Computed values

a single Rh adatom at an A step (with a square microfacet) of Pd(111) / transition-state theory on r2SCAN+rVV10 with PBEsol's prefactor (remark: this method missed its lab check on barriers; the adatom is metastable, as it's lower once it enters or rearranges the surface; the slab's magnetism may be an artefact; the prefactor is assumed, and may be tenfold off) / per-path rate constant for interlayer exchange down the step at 25 °C 8.7e+10 s⁻¹
single Zn adatom at a B-type step on Zn(0001) / transition-state theory on RPBE with r2SCAN+rVV10's prefactor (remark: the same calculation in r2SCAN+rVV10 missed its lab check on barriers; the prefactor is assumed, and may be tenfold off; only a scale, as the barrier is under 3 kT) / per-path rate constant for interlayer exchange down the step at 400 °C 3.8e+10 s⁻¹
isolated Ta adatom at the B-type step (triangular microfacet) on Pt(111) / transition-state theory on r2SCAN+rVV10 with PBEsol's prefactor (remark: this method missed its lab check on barriers; the adatom is metastable, as it's lower once it enters or rearranges the surface; the slab's magnetism may be an artefact; the prefactor is assumed, and may be tenfold off; only a scale, as the barrier is under 3 kT) / per-path rate constant for interlayer exchange down the step at 100 °C 2.9e+11 s⁻¹ / per-path rate constant for interlayer exchange down the step at 250 °C 5.8e+11 s⁻¹ / per-path rate constant for interlayer exchange down the step at 400 °C 8.5e+11 s⁻¹
single Co adatom at an A step (with a square microfacet) of Ag(111) / transition-state theory on r2SCAN+rVV10 (remark: this method missed its lab check on barriers; the prefactor is assumed, and may be tenfold off) / per-path rate constant for interlayer exchange down the step at 25 °C 3.6e+08 s⁻¹ / per-path rate constant for interlayer exchange down the step at 100 °C 2e+09 s⁻¹ / per-path rate constant for interlayer exchange down the step at 250 °C 1.5e+10 s⁻¹ / per-path rate constant for interlayer exchange down the step at 400 °C 4.5e+10 s⁻¹
Ir/Ir(111), single adatom at a B-type step with alternating Ir and Co edge atoms / transition-state theory on PBEsol (remark: the same calculation in r2SCAN+rVV10 missed its lab check on barriers; the adatom is metastable, as it's lower once it enters or rearranges the surface; the added element's arrangement is assumed; the prefactor is assumed, and may be tenfold off) / per-path rate constant for interlayer exchange down the step at 25 °C 1.1e+08 s⁻¹ / per-path rate constant for interlayer exchange down the step at 100 °C 8.4e+08 s⁻¹ / per-path rate constant for interlayer exchange down the step at 250 °C 8.4e+09 s⁻¹ / per-path rate constant for interlayer exchange down the step at 400 °C 3e+10 s⁻¹